Computed values

r2SCAN on r2SCAN+rVV10 geometries predicts that a surface Ru atom (bonded to 6 Al and 4 Ru, and to C of the adsorbate; 0.1 Å above the adsorbate-free surface's top heavy atom; one of 2 alike) beside reacted ZnMe2 (split into CH3Zn (on Ru) and CH3 (on Al and Ru)) on RuAl(110) (clean surface) (surface concentration Γ = 1.00 nm⁻²) (remark: other products may be lower) has a Bader charge of Ru (ground state) of -1.53 e and a Bader charge of Ru (with the core hole, counting its charge) of -1.40 e.

r2SCAN on r2SCAN+rVV10 geometries predicts that a surface Ru atom (bonded to 9 Ru, and to Ge of the adsorbate; 1.2 Å below the adsorbate-free surface's top heavy atom) beside reacted GeCl4 (split into Cl2Ge (on O and Ru) and 2 × Cl (on Ru)) on Ru(0001) slab with an ordered (2×2) overlayer of O adatoms in threefold hcp positions (¼ monolayer) (surface concentration Γ = 0.99 nm⁻²) (remark: other products may be lower) has a Bader charge of Ru (ground state) of -0.10 e and a Bader charge of Ru (with the core hole, counting its charge) of -0.41 e.